{"formula": "Ca2FeAl2Si3O12(OH)", "sg": "P21/m", "xc": "r²SCAN+U", "electrons per atom (filled shells, Fe 3d)": 5.6, "band centre from the valence band top (filled shells, Fe 3d) [eV]": -5.80, "electrons per atom (filled shells, Al 3p)": 0.7, "band centre from the valence band top (filled shells, Al 3p) [eV]": -4.66, "electrons per atom (filled shells, H 1s)": 0.4, "band centre from the valence band top (filled shells, H 1s) [eV]": -6.60}